First-principles data

Formula & Symmetry & System & expt. & Method & Result \\
\hline
Al1 B3 N3 P1 & R3m, No. 160 & - & - & AM05 & electronic density of states near the Fermi level (within about 0.2 eV) 0.093 states/eV per atom \\
Cd2 Ga1 Na1 S3 Se1 & Cm, No. 8 & - & - & DFT-r2SCAN & conduction-band effective mass 0.19 m_e \\
BeHg2Cd2S5 & Imm2 & - & - & PET-OMAD-S (machine-learned potential) & compression modulus 64 GPa \\
Ca2PdNiZn & Imm2 & - & - & r²SCAN+rVV10 & calculated Eg 0.00 eV \\
SiH3Br (bromosilane) & Pmn2_1, No. 31 & - & - & HSE06+D3 & minimum optical phonon frequency ω_min at the Γ point (imaginary modes negative) 25.53 cm⁻¹ \\
L10 NiFe & - & sheared by +1.2% between the [001] and [100] axes & unstrained Fe0.5Ni0.5 (alloy, Fm-3m): ordered moment 2.6 μB (for Fe, neutron diffraction and magnetometry) & TPSS & electronic density of states near the Fermi level (within about 0.2 eV) 0.603 states/eV per atom; average Fermi velocity 4.754 10⁵ m/s; near-EF spin polarization -43.42 %; maximum local spin moment 2.633 μ_B; strain energy Es 0.707 meV per atom; shearing stress 1.694 GPa \\
As1 Ga2 P3 Si1 Zn1 & Cm, No. 8 & - & - & DFT-r2SCAN & volume 20.2 A^3/atom \\
Br5 Ca1 I1 Th1 & P1, No. 1 & - & - & PET-MAD-S 1.6+D3(BJ) (machine-learned potential) & volume 37.3 A^3/atom \\
Hf2 S3 Te3 Zr1 & P3m1, No. 156 & - & - & rVV10 & volume 26.9 A^3/atom \\
Al4 B1 In1 Sb6 & P3m1, No. 156 & - & - & DFT-r2SCAN & ΔEf -0.05 eV/atom \\
Au1 Cu1 Ge1 Hg1 S4 & I-4, No. 82 & - & - & DFT (LDA) & volume 20.3 A^3/atom \\
Au1 Ba1 La1 S3 & Cmcm, No. 63 & - & - & DFT-PBEsol & ε(0) 16.8 \\